[rev-vdW-DF2] solid Ru(C15H19)2 (C15H19 has SMILES CC(C)c1c[c-](C(C)C)c2ccccc12), molecular crystal, space group P21/c, 4 formula units per primitive cell, hypothetical packing copied from the Fe analogue (remark: this method missed its lab check on differences between like compounds; this functional's sublimation energies depend on the pseudopotentials): electronic sublimation energy (no vibrational corrections) = 147.7 kJ mol⁻¹, ΔH_sub(298 K) estimated as ΔE_static − 2RT = 142.8 kJ mol⁻¹, static sublimation energy without molecular relaxation = 155.2 kJ mol⁻¹, negative of the intramolecular strain energy in the crystal = -7.5 kJ mol⁻¹
[RPBE//rev-vdW-DF2] Al(C2H5)2Cl adsorbed on the Al-terminated Ni2Al3(10-11) surface (remark: the same calculation in rev-vdW-DF2 missed its lab check): ΔE_ads (negative for stable adsorption) = -0.88 eV, formation energy ΔE_f with respect to solid aluminum and gaseous CH4, HCl and H2 = 1.26 eV
[HSE06] GaAs, (Se_As–H_i) defect complex, net spin 0 μB at charge +2 and 1 μB at charge +1, in a metastable form at charge +1 (remark: one charge is never the lowest (negative U); the pair isn't bound at some charges): configuration coordinate displacement ΔQ for the +2/+1 transition = 3.12 amu^½ Å, max. atomic displacement, +2/+1 = 0.23 angstrom
[PBEsol ΔSCF on r²SCAN geometries] MgO, point defect Sc_Mg, charge +1, atom: O with 1 Sc at 2.10 Å and 5 Mg at 2.12 to 2.14 Å, 2.1 Å from the defect (remark: such values missed their lab check): change in oxygen 1s binding energy from its perfect-crystal value = 0.66 eV